DFT results

formula  system  theory  remark  ΔV (electrostatic potential averaged over atomic sites, layer 2 − layer 1, counted from the bottom) [mV]  2D electron density gained by layer 2 from layer 1 beneath it [×10¹² cm⁻²]  ΔV (electrostatic potential averaged over atomic sites, layer 3 − layer 2, counted from the bottom) [mV]  2D electron density gained by layer 3 from layer 2 beneath it [×10¹² cm⁻²]  ΔV (electrostatic potential averaged over atomic sites, layer 4 − layer 3, counted from the bottom) [mV]  2D electron density gained by layer 4 from layer 3 beneath it [×10¹² cm⁻²]
a 4-layer stack of MoSe2 in AbA BaB AbA BaB stacking  sites lettered from the bottom, anions in capitals  r2SCAN+rVV10  not checked against measurements  7.4  -0.09  0.0  0.00  -7.4  0.09
a 5-layer stack of BN in Ab Ca Bc Ab Ba stacking  sites lettered from the bottom, anions in capitals  r2SCAN+rVV10  not checked against measurements  -93.9  2.94  -122.4  3.20  -123.2  3.23